crystal, system, theory, remark, result
diamond-cubic germanium, "Al(Ge)–C(Ge) complex, at the measured lattice, charge -1", DFT (r2SCAN), such values missed their lab check; one k-point can split like atoms by about 0.3 eV, "mean initial-state Ge 2p binding energy shift of 3 atoms at 2.6 Å from the defect centre, relative to the pristine crystal 0.21 eV; mean initial-state Ge 2p binding energy shift of 3 atoms at 3.1 Å from the defect centre, relative to the pristine crystal -0.63 eV; mean initial-state Ge 2p binding energy shift of 5 atoms at 4.0 Å from the defect centre, relative to the pristine crystal -0.14 eV; mean initial-state Ge 2p binding energy shift of 5 atoms at 4.3 Å from the defect centre, relative to the pristine crystal -0.31 eV; mean initial-state Ge 2p binding energy shift of 3 atoms at 4.7 Å from the defect centre, relative to the pristine crystal -0.13 eV"
zinc-blende SiGe, "Se(Si), an ordered alloy, charge 0", DFT (r2SCAN), such values missed their lab check; one k-point can split like atoms by about 0.3 eV, "Ge 2p BE(defective) − BE(pristine), initial state only, 3-atom mean for the lower-valued of 2 kinds of site at 2.6 Å from the defect centre 0.27 eV; initial-state Ge 2p core-level shift (CLS, binding-energy scale) from pristine bulk for one atom in the shell 2.6 Å from the defect center, higher in value of the shell's 2 site classes 0.47 eV"